Calculated properties

P-decorated Σ9 (114)[1-10] symmetric tilt grain boundary in fcc Cu, substituting for Cu, 3.69 solute atoms per nm² | LAK + Landauer transport (remark: the same calculation in r2SCAN missed its lab check on pure metals' clean boundaries; a lower structure may exist; may not be converged) | specific resistance added to the clean boundary's 0.287 fΩ m² | specific resistance 0.409 fΩ m² | mean electron reflection probability 31.6 % | Landauer conductance per area 0.7728 ×10¹⁵ S/m²
one H atom on free-standing pristine monolayer 1H-WS2, at the transition state for passing through | r2SCAN+rVV10 (remark: bonds of the sheet break open) | harmonic wavenumber of the guest with the sheet held still (highest mode) 1524 cm-1 | harmonic wavenumber of the guest with the sheet held still (2nd highest mode) 1024 cm-1 | harmonic wavenumber of the guest with the sheet held still (3rd highest mode, negative if imaginary) -468 cm-1
hydroxylated rutile SnO2(110) at terminal and bridging OH coverages of 4.7 and 4.7 per nm², reaction O-SnMe(NMe2)2* + H2O → O-SnMe(NMe2)(OH)* + HNMe2 (co-reactant's ligand exchange; following O-H* + SnMe(NMe2)3 → O-SnMe(NMe2)2* + HNMe2; the grafted Sn is bonded to one O and one OH of the surface), 1.29 nm² cell | HSE06-D3(BJ)//r2SCAN+rVV10 (remark: r2SCAN+rVV10 missed its lab check on barriers; a barrierless path may exist; a lower path may exist; no saddle was found; sensitive to the slab's thickness) | activation barrier (from the adsorbed state) 0.25 eV
H interstitial defect near the HfO2–GaN(0001) interface, 1.1 Å into the amorphous HfO2 from interface 1, the Ga face, (0001), of GaN against HfO2, bonded to 1 O at charge +1, bonded to 1 Ga + 1 Hf at charge -1 | HSE06 (remark: one site in one model; a metastable level; the H stays a proton, with its electrons on the stack's own atoms; its depth differs with its charge; this method missed its lab check; includes rebonding) | vertical level above valence band of GaN (charge -1 to 0) 0.03 eV | relaxation energy after the vertical transition (charge -1 to 0) 1.63 eV | mass-weighted displacement ΔQ between the charge states (0/-1) 11.6 amu^½ Å
pristine TiN(100), Si atom (in Br3Si; bonded to 3 Br, and to Ti of the surface) of reacted SiBr4 (split into Br3Si (on Ti) and Br (on Ti)), coverage 0.86 per nm² | r2SCAN ΔSCF on r2SCAN+rVV10 geometries (remark: not checked against measurements; other products may be lower) | core-level Si 2p3/2 binding-energy shift (relative to Si bonded to 4 Br in gaseous SiBr4, after adding the adsorbate-free surface's work function) -5.30 eV | initial-state part of the Si 2p3/2 shift (relative to Si bonded to 4 Br in gaseous SiBr4, after adding the adsorbate-free surface's work function) -3.04 eV | final-state (screening) part of the Si 2p3/2 shift (relative to Si bonded to 4 Br in gaseous SiBr4, after adding the adsorbate-free surface's work function) -2.26 eV
α-cristobalite SiO2(101) with a single-silanol density of 4.9 nm⁻², band of the antisymmetric C-H stretch of CH2 bonded to two C (2 modes per cell) at the reacting site after the step O-H* + SiMe3(NC4H8) → O-SiMe2(NC4H8)* + CH4, 1.6 nm² cell | PBEsol (remark: such values missed their lab check in r2SCAN+rVV10; the product may have lower forms) | harmonic wavenumber (intensity-weighted mean) 3040 cm-1
gaseous IrOCl2, name: dichlorooxoiridium | G0W0@ωB97X-D3(BJ)//ωB97X-D3(BJ) (remark: not checked against measurements) | binding energy of occupied level 1 (counted from the highest, with levels of like energy grouped) 9.9 eV | binding energy of occupied level 2 (counted from the highest, with levels of like energy grouped) 9.9 eV | binding energy of occupied level 3 (counted from the highest, with levels of like energy grouped) 10.2 eV | binding energy of occupied level 4 (counted from the highest, with levels of like energy grouped) 10.3 eV | binding energy of occupied level 5 (counted from the highest, with levels of like energy grouped) 10.6 eV | binding energy of occupied level 6 (counted from the highest, with levels of like energy grouped) 12.4 eV
amorphous Zn2SiO4 with one added Ni atom, charge +1, Fermi level at mid-gap, mean over cells' lowest sites | DD-PBE0 on r2SCAN geometries (remark: not checked against measurements; a learned potential made the glass) | solution energy (against a free Ni atom) -3.60 eV